{"compound": "Ir2CoNi", "system": "film with its surfaces parallel to the (100) planes, approximately 7 Å thick, with Fe on the outermost Co sites", "method": "GGA-PBEsol", "mean distance to the closest neighbouring atom [Å]": 2.510, "thickness d from the bottommost to the topmost atom [Å]": 5.516, "nearest-neighbour distance from a substitution site to the rest of the slab [Å]": 2.547}
{"compound": "In4Ga2P3As3", "space_group": "P-4m2", "system": "neutral In-on-As antisite (next to 4 Ga), 24-atom cell", "method": "HSE", "remark": "doubtful: the moment doesn't fit the electron count, so bands are partly filled on this k-mesh", "calculated gap between the highest occupied and lowest unoccupied levels [eV]": 0.000, "net spin magnetization integrated over the cell [μ_B]": 1, "maximum site-projected spin moment [μ_B]": 0.201}